Calculated properties

Task: estimate the rev-vdW-DF2 result for the splitting of Ta(CH3O)4* into Ta(CH3O)3* and CH3O* on the aluminum-terminated (110) face of Al3Ta already carrying 10.8 adsorbed oxygen atoms per square nanometer (1.4 nm² of surface per periodic cell) (remark: the layer has a lower arrangement that the search missed; the barrier may be too high, as the path starts above the reactants' lowest state; the saddle has no imaginary mode on a rigid slab; the surface itself rearranges; counts from the reactant's rearranged layer; the barrier may be too low, as DFT didn't follow the whole path).
Answer: Ta-O bond length in the transition state (breaking bond) 2.81 Å, Bader charge on the adsorbate in the transition state (net) -1.44 e and zero-point energy contribution to the forward activation barrier -0.03 eV